crystal & system & theory & remark & result \\
\hline
reaction Ni(CH2CHCH2)(Cp)* → Ni(cyclo[CCHCHCHCH])(CH2CHCH2)* + H* on Si-terminated NiSi2(111) precovered with 5.2 H per nm² & 1.15 nm² of surface per periodic cell & rev-vdW-DF2 & DFT didn't follow the whole path & stretched C-H bond length in the TS geometry (bond breaking) 1.54 Å; absolute value of the transition-state imaginary frequency, frozen slab 1128 1/cm; net Bader charge of the adsorbate at the transition state -1.28 e; E_ZPE(TS) − E_ZPE(IS) -0.23 eV \\
the reaction CH3CHC* → CH2CHC* + H* on Mo/Si-terminated tetragonal MoSi2(110) & - & rev-vdW-DF2 & - & stretched C-H bond length in the TS geometry (bond breaking) 1.62 Å; absolute value of the transition-state imaginary frequency, frozen slab 759 1/cm; net Bader charge of the adsorbate at the transition state -1.89 e; E_ZPE(TS) − E_ZPE(IS) -0.13 eV \\
the reaction Ru(Me-amd)2(CO)2* → Ru(CH3NC(CH3)NCH2)(Me-amd)(CO)2* + H* on Ru(10-15) precovered with 1.8 Me-amd per nm² & 1.69 nm² cell, Me-amd: N,N'-dimethylacetamidinate & rev-vdW-DF2 & - & stretched C-H bond length in the TS geometry (bond breaking) 1.56 Å; absolute value of the transition-state imaginary frequency, frozen slab 913 1/cm; net Bader charge of the adsorbate at the transition state -1.39 e; E_ZPE(TS) − E_ZPE(IS) -0.20 eV \\
reaction Sc(Me-amd)Cp2* → Sc(CH3NC(CH3)NCH2)Cp2* + H* on Al/Sc-terminated Al3Sc(111) precovered with 2.0 Me-amd per nm² & 2.03 nm² cell, Me-amd: N,N'-dimethylacetamidinate & rev-vdW-DF2 & - & stretched C-H bond length in the TS geometry (bond breaking) 1.98 Å; absolute value of the transition-state imaginary frequency, frozen slab 204 1/cm; net Bader charge of the adsorbate at the transition state -0.63 e; E_ZPE(TS) − E_ZPE(IS) -0.21 eV \\
CHNH* dissociation to CNH* + H* at the (111) surface of platinum & - & rev-vdW-DF2 & - & stretched C-H bond length in the TS geometry (bond breaking) 1.40 Å; absolute value of the transition-state imaginary frequency, frozen slab 649 1/cm; net Bader charge of the adsorbate at the transition state -0.17 e; E_ZPE(TS) − E_ZPE(IS) -0.17 eV \\
reaction Mo(CH2CHCH2)Cp(CO)2* → Mo(cyclo[CCHCHCHCH])(CH2CHCH2)(CO)2* + H* on Mo(321) precovered with 6.6 CO per nm² & 1.67 nm² of surface per periodic cell & rev-vdW-DF2 & the barrier may be far too high, as the path may not begin at the reactant's lowest pose; the barrier may be too low, as DFT didn't follow the whole path & stretched C-H bond length in the TS geometry (bond breaking) 1.59 Å; absolute value of the transition-state imaginary frequency, frozen slab 1053 1/cm; net Bader charge of the adsorbate at the transition state -2.11 e; E_ZPE(TS) − E_ZPE(IS) -0.04 eV \\
the reaction RhCp(CO)2* → Rh(cyclo[CCHCHCHCH])(CO)2* + H* on Rh(100) & - & rev-vdW-DF2 & - & stretched C-H bond length in the TS geometry (bond breaking) 1.54 Å; absolute value of the transition-state imaginary frequency, frozen slab 762 1/cm; net Bader charge of the adsorbate at the transition state -0.50 e; E_ZPE(TS) − E_ZPE(IS) -0.11 eV \\
reaction Ni(CH2CHCH2)(Cp)* → Ni(CH2CHCH)(Cp)* + H* on Ni/Si-terminated NiSi(111) precovered with 1.9 (Cp) per nm² & 1.54 nm² of surface per periodic cell & rev-vdW-DF2 & - & stretched C-H bond length in the TS geometry (bond breaking) 1.57 Å; absolute value of the transition-state imaginary frequency, frozen slab 738 1/cm; net Bader charge of the adsorbate at the transition state -1.07 e; E_ZPE(TS) − E_ZPE(IS) -0.15 eV \\
the reaction CH3C(O)2CHC(CH)O* + O* → CH3C(O)2CHC(C)O* + OH* on Ir(100) & - & rev-vdW-DF2 & - & stretched C-H bond length in the TS geometry (bond breaking) 1.40 Å; d(H–O) at the transition state for the incipient bond 1.27 Å; absolute value of the transition-state imaginary frequency, frozen slab 1570 1/cm; net Bader charge of the adsorbate at the transition state -2.01 e; E_ZPE(TS) − E_ZPE(IS) -0.13 eV \\
reaction Cu(hfac)(vtms)* → Cu(CF3C(O)CC(CF3)O)(vtms)* + H* on Al/Cu-terminated θ-CuAl2(101) & hfac: hexafluoroacetylacetonate, vtms: vinyltrimethylsilane, SiC5H12 & rev-vdW-DF2 & a much lower path may exist & stretched C-H bond length in the TS geometry (bond breaking) 1.48 Å; absolute value of the transition-state imaginary frequency, frozen slab 896 1/cm; net Bader charge of the adsorbate at the transition state -1.50 e; E_ZPE(TS) − E_ZPE(IS) -0.17 eV \\
dissociation of adsorbed N(CH₃)₂ into adsorbed CH₃NCH₂ and H on Co/Si-terminated CoSi(100) at a preadsorbed Si coverage of 12.8 nm⁻² & 1.17 nm² of surface per periodic cell & rev-vdW-DF2 & the barrier may be too high, as the path starts above the reactants' lowest state; the surface itself rearranges & stretched C-H bond length in the TS geometry (bond breaking) 1.75 Å; absolute value of the transition-state imaginary frequency, frozen slab 639 1/cm; net Bader charge of the adsorbate at the transition state -0.82 e; E_ZPE(TS) − E_ZPE(IS) -0.18 eV \\
surface decomposition of CH₄* to CH₃* + H* on the Al termination of NiAl(100) & - & rev-vdW-DF2 & - & stretched C-H bond length in the TS geometry (bond breaking) 1.44 Å; absolute value of the transition-state imaginary frequency, frozen slab 1299 1/cm; net Bader charge of the adsorbate at the transition state -0.71 e; E_ZPE(TS) − E_ZPE(IS) -0.15 eV \\
dissociation of adsorbed cyclo[C(CH₃)CH₂CH₂CH₂CH] into adsorbed cyclo[C(CH₃)CH₂CH₂CHCH] and adsorbed H on the Si-terminated (210) surface of HfSi (cell axes ordered b < c < a) & - & rev-vdW-DF2 & - & stretched C-H bond length in the TS geometry (bond breaking) 1.75 Å; absolute value of the transition-state imaginary frequency, frozen slab 787 1/cm; net Bader charge of the adsorbate at the transition state -0.55 e; E_ZPE(TS) − E_ZPE(IS) -0.18 eV \\
reaction Ru(chd)(CO)3* → Ru(cyclo[CH2CHCHCHCHCH])(CO)3* + H* on Al-terminated RuAl(100) precovered with 22.3 Ru per nm² & 1.61 nm² cell, chd: 1,3-cyclohexadiene & rev-vdW-DF2 & the program warned about an electronic state; the layer rearranges into a higher form than its reference, and a lower one may exist; the search may have missed a lower arrangement of the layer; further bonds break past the saddle & stretched C-H bond length in the TS geometry (bond breaking) 1.37 Å; absolute value of the transition-state imaginary frequency, frozen slab 401 1/cm; net Bader charge of the adsorbate at the transition state -1.93 e; E_ZPE(TS) − E_ZPE(IS) -0.14 eV \\
the reaction CH3CH(CH)N* → CH3C(CH)N* + H* on Co/Si-terminated CoSi2(110) & - & rev-vdW-DF2 & - & stretched C-H bond length in the TS geometry (bond breaking) 1.48 Å; absolute value of the transition-state imaginary frequency, frozen slab 1101 1/cm; net Bader charge of the adsorbate at the transition state -2.23 e; E_ZPE(TS) − E_ZPE(IS) -0.19 eV \\
the reaction C2H6* → C2H5* + H* on W(110) & - & rev-vdW-DF2 & - & stretched C-H bond length in the TS geometry (bond breaking) 1.53 Å; absolute value of the transition-state imaginary frequency, frozen slab 1015 1/cm; net Bader charge of the adsorbate at the transition state -0.36 e; E_ZPE(TS) − E_ZPE(IS) -0.15 eV \\
the reaction CH3NC(CH3)NC* + O* → CH2NC(CH3)NC* + OH* on Co(0001) & - & rev-vdW-DF2 & - & stretched C-H bond length in the TS geometry (bond breaking) 1.47 Å; d(H–O) at the transition state for the incipient bond 1.19 Å; absolute value of the transition-state imaginary frequency, frozen slab 1324 1/cm; net Bader charge of the adsorbate at the transition state -1.51 e; E_ZPE(TS) − E_ZPE(IS) -0.15 eV \\
reaction CH4* → CH3* + H* on Si-terminated tetragonal WSi2(112) precovered with 4.8 CH3 per nm² & 1.24 nm² of surface per periodic cell & rev-vdW-DF2 & - & stretched C-H bond length in the TS geometry (bond breaking) 1.50 Å; absolute value of the transition-state imaginary frequency, frozen slab 1392 1/cm; net Bader charge of the adsorbate at the transition state -0.42 e; E_ZPE(TS) − E_ZPE(IS) -0.13 eV \\